First-principles data

amorphous-phase Zn2SiO4, reaction Si-O + H2 → Si-H + H-O of one molecule with one Si-O bond, at one 1.62 Å bond chosen for a low-energy saddle point, where the Si under attack has 4 O neighbours and the leaving O has 1 Si and 2 Zn, its other bonds lying at 120° and 141° to this one / PBE0-D3(BJ) on r2SCAN+rVV10 geometries (remark: barely checked against measurements; a learned potential made the glass; other bonds change too; probably about 0.2 eV too low, to judge by coupled cluster on molecules; the search is unsure in glasses with a metal; reducing the cations instead may be far more favourable; the attacked bond doesn't fully break) / ETS (vs. free gas + empty glass): 1.36 eV / barrier to reaction from the molecule's energetically most favourable state beside the bond: 0.98 eV
amorphous-phase GeSe2, reaction Ge-Se + HBr → Ge-Br + H-Se of one molecule with one Ge-Se bond, single site chosen for a low-energy product: bond length 2.44 Å, Ge under attack with 2 Se neighbors, departing Se with 2 Ge neighbors and a bond angle of 94° / r2SCAN+rVV10 (remark: barely checked against measurements; a learned potential made the glass; probably about 0.2 eV too low, to judge by coupled cluster on molecules; leaves out any barrier to the bond's final parting) / ETS (vs. free gas + empty glass): 0.27 eV / barrier to reaction from the molecule's energetically most favourable state beside the bond: 0.37 eV
amorphous SiCN:H with a hydrogen content of 21 at.% (simulation cell Si46N32C26H28), reaction Si-H + HBr → Si-Br + H2 of one molecule with one Si-H bond, one 1.5 Å bond sampled as typical, leaving H initially bonded to 1 Si, attacked Si lying 1.50 Å from its H neighbour and 1.78, 1.82 and 1.97 Å from its three C neighbours / PBE0-D3(BJ) on r2SCAN+rVV10 geometries (remark: barely checked against measurements; the glass is a bond-switching model; other bonds change too; this glass's gap and easiest reactions may be those of defects; probably about 0.2 eV too low, to judge by coupled cluster on molecules) / ETS (vs. free gas + empty glass): 0.62 eV / barrier to reaction from the molecule's energetically most favourable state beside the bond: 1.24 eV
amorphous-phase MgAl2O4, reaction Mg-O + HF → Mg-F + H-O of one molecule with one Mg-O bond, at one 2.01 Å bond chosen for a low-lying TS, where the attacked Mg has 5 O neighbors and the leaving O has 2 Al and 1 Mg, at 98° and 151° to the bond / rev-vdW-DF2 on r2SCAN+rVV10 geometries (remark: barely checked against measurements; a learned potential made the glass; probably about 0.2 eV too low, to judge by coupled cluster on molecules; the search is unsure in glasses with a metal; the attacked bond doesn't fully break) / ETS (vs. free gas + empty glass): -0.36 eV
amorphous-phase CaMgSi2O6, reaction Ca-O + HF → Ca-F + H-O of one molecule with one Ca-O bond, one representative bond (d = 2.36 Å), attacked Ca with 6 O neighbours, leaving O with 1 Si, 1 Mg and 1 Ca neighbours at 104° and 129° to the bond / rev-vdW-DF2 on r2SCAN+rVV10 geometries (remark: barely checked against measurements; a learned potential made the glass; other bonds change too; probably about 0.2 eV too low, to judge by coupled cluster on molecules; the search is unsure in glasses with a metal; the attacked bond doesn't fully break) / ETS (vs. free gas + empty glass): 0.28 eV / barrier to reaction from the molecule's energetically most favourable state beside the bond: 0.78 eV
OSG (SiCOH) with one methyl group per Si atom (modeled as Si22C22O33H66), reaction Si-O + H2S → Si-SH + H-O of one molecule with one Si-O bond, representative scissile bond of 1.62 Å, attacked Si center bearing 3 O and 1 C, departing O 2-fold coordinated by Si with a bond angle of 148° / rev-vdW-DF2 on r2SCAN+rVV10 geometries (remark: barely checked against measurements; the glass is a bond-switching model; probably about 0.2 eV too low, to judge by coupled cluster on molecules) / ETS (vs. free gas + empty glass): 1.66 eV / barrier to reaction from the molecule's energetically most favourable state beside the bond: 2.05 eV
amorphous WO3, reaction W-O + HBr → W-Br + H-O of one molecule with one W-O bond, at one 1.91 Å bond picked as typical, with the attacked W bonded to 5 O, and the leaving O to 2 W at an angle of 108° to the bond / rev-vdW-DF2 on r2SCAN+rVV10 geometries (remark: barely checked against measurements; a learned potential made the glass; its cells are open ones, with large voids; probably about 0.2 eV too low, to judge by coupled cluster on molecules; the search is unsure in glasses with a metal; the attacked bond doesn't fully break) / ETS (vs. free gas + empty glass): 0.25 eV / barrier to reaction from the molecule's energetically most favourable state beside the bond: 0.80 eV
low-cristobalite SiO2(101) with 4.9 NH2 per square nanometre, etch step (*O)SiF3 + HF(g) + H2O(g) → *OH + H2O(g) + SiF4(g) (HF breaking the last Si-O back bond, with H2O as the proton's relay; once the site has reacted with 2 HF), periodic slab with a lateral area of 1.63 nm² / HSE06-D3(BJ)//r2SCAN+rVV10 (remark: r2SCAN+rVV10 missed its lab check on barriers; a higher saddle may lie on the way; a lower path may exist; the saddle covers only a later part of the step; the surface is metastable, as it has a lower form) / barrier height relative to the separated reactants: -0.26 eV
F-doped silicon oxide (SiOF) with 7 at.% F (amorphous Si36F8O68 model), reaction Si-F + H2S → Si-SH + HF of one molecule with one Si-F bond, one 1.58 Å bond sampled as typical, leaving F initially bonded to 1 Si, attacked Si lying 1.58 Å from its F neighbour and 1.61, 1.61 and 1.61 Å from its three O neighbours / rev-vdW-DF2 on r2SCAN+rVV10 geometries (remark: barely checked against measurements; the glass is a bond-switching model; probably about 0.2 eV too low, to judge by coupled cluster on molecules) / ETS (vs. free gas + empty glass): 1.64 eV / barrier to reaction from the molecule's energetically most favourable state beside the bond: 0.81 eV
amorphous-phase HfSiO4, reaction Hf-O + CH3OH → Hf-OCH3 + H-O of one molecule with one Hf-O bond, at one 1.98 Å bond in a linkage with Hf–O–Si angle 142°, chosen for a low saddle-point energy, nearest neighbours 6 O for the attacked Hf and 1 Si plus 1 Hf for the leaving O / rev-vdW-DF2 on r2SCAN+rVV10 geometries (remark: barely checked against measurements; a learned potential made the glass; other bonds change too; probably about 0.2 eV too low, to judge by coupled cluster on molecules; the search is unsure in glasses with a metal; the attacked bond doesn't fully break; a higher saddle may lie on the way) / ETS (vs. free gas + empty glass): -0.32 eV / barrier to reaction from the molecule's energetically most favourable state beside the bond: 0.37 eV
amorphous-phase HfAl2O5, reaction Hf-O + H2 → Hf-H + H-O of one molecule with one Hf-O bond, one typical site: 2 Å bond, attacked Hf with 7 O neighbors, leaving O with 1 Al and 2 Hf neighbors, angles to the bond 103° and 121° / rev-vdW-DF2 on r2SCAN+rVV10 geometries (remark: barely checked against measurements; a learned potential made the glass; probably about 0.2 eV too low, to judge by coupled cluster on molecules; the search is unsure in glasses with a metal; the attacked bond doesn't fully break) / ETS (vs. free gas + empty glass): 2.32 eV
fluorinated m-HfO2(-111) with 18.3 F/nm², ligand transfer F* + AlCl(CH3)2 → CH3* + AlFCl(CH3), which hands CH3 to a top Hf atom (originally bonded to 5 F and 3 O; already with 1 CH3 in place of as many F), lateral cell area of 1.31 nm² / rev-vdW-DF2//r2SCAN+rVV10 (remark: r2SCAN+rVV10 missed its lab check on barriers; a higher saddle may lie on the way; a lower path may exist; a surface atom is also pulled from its site; the barrier may be largely the molecule's release from another site; the starting surface has a lower form; the surface is metastable, as it has a lower form) / TS energy relative to separated reactants: -0.04 eV
amorphous SiO2 with one OH group to six Si (modelled as Si36O75H6), reaction Si-O + CH3OH → Si-OCH3 + H-O of one molecule with one Si-O bond, at one 1.64 Å bond picked as typical, with the attacked Si bonded to 4 O, and the leaving O to 2 Si at an angle of 132° to the bond / PBE0-D3(BJ) on r2SCAN+rVV10 geometries (remark: barely checked against measurements; the glass is a bond-switching model; probably about 0.2 eV too low, to judge by coupled cluster on molecules; leaves out any barrier to the bond's final parting; includes a lasting rearrangement of the glass) / ETS (vs. free gas + empty glass): 1.68 eV
amorphous-phase GeS2, reaction S-S + H2O → S-OH + H-S of one molecule with one S-S bond, one 2.06 Å S–S bond picked for a low transition state, attacked S bonded to 1 S and 1 Ge, leaving S bonded to 1 S and 1 Ge at 100° to the bond / PBE0-D3(BJ) on r2SCAN+rVV10 geometries (remark: barely checked against measurements; a learned potential made the glass; other bonds change too; probably about 0.2 eV too low, to judge by coupled cluster on molecules; the highest of 2 saddles) / ETS (vs. free gas + empty glass): 1.87 eV / barrier to reaction from the molecule's energetically most favourable state beside the bond: 2.28 eV
amorphous Hf2Si2O5N2, reaction Hf-O + H2 → Hf-H + H-O of one molecule with one Hf-O bond, at one 2.21 Å bond picked for a low transition state, with the attacked Hf bonded to 6 O, and the leaving O to 3 Hf at angles of 99° and 137° to the bond / r2SCAN+rVV10 (remark: barely checked against measurements; a learned potential made the glass; other bonds change too; probably about 0.2 eV too low, to judge by coupled cluster on molecules; the search is unsure in glasses with a metal; the attacked bond doesn't fully break; a higher saddle may lie on the way) / ETS (vs. free gas + empty glass): 0.68 eV / barrier to reaction from the molecule's energetically most favourable state beside the bond: 0.91 eV
amorphous GeSe, reaction Ge-Se + HF → Ge-F + H-Se of one molecule with one Ge-Se bond, at one 2.55 Å bond picked for a low transition state, with the attacked Ge bonded to 2 Se, and the leaving Se to 2 Ge at an angle of 107° to the bond / r2SCAN on r2SCAN+rVV10 geometries (remark: barely checked against measurements; a learned potential made the glass; probably about 0.2 eV too low, to judge by coupled cluster on molecules; the attacked bond doesn't fully break) / ETS (vs. free gas + empty glass): 0.42 eV / barrier to reaction from the molecule's energetically most favourable state beside the bond: 0.64 eV